According to r2SCAN meta-GGA, Sc4V4SnGe3 (space group Amm2) (remark: the magnetic order is undecided) has a magnetic moment of 0.00 μB per atom.
At the r2SCAN+rVV10 level, monoclinic HgBe4Se5 (space group No. 5) shows a magnetic moment of 0.00 μB per atom.
At the r2SCAN+rVV10 level, monoclinic Ho2CrO2S4 (space group No. 11) (remark: 4f moments left out) shows a magnetic moment of 0.00 μB per atom.
According to r2SCAN meta-GGA, tetragonal La9Co2Bi9 (space group No. 139) (remark: the magnetic order is undecided) has a magnetic moment of 0.00 μB per atom.
At the r2SCAN+rVV10 level, tetragonal FeAl (space group No. 123) shows a magnetic moment of 0.00 μB per atom.
According to r2SCAN meta-GGA, monoclinic Sr2Ag2O3 (space group No. 12) has a magnetic moment of 0.00 μB per atom.
According to r2SCAN+U+rVV10, tetragonal Bi2NiO5 (space group No. 139) has a magnetic moment of 0.00 μB per atom.
According to HSE06 hybrid DFT, orthorhombic KAl23O34 (space group No. 38) has a magnetic moment of 0.00 μB per atom.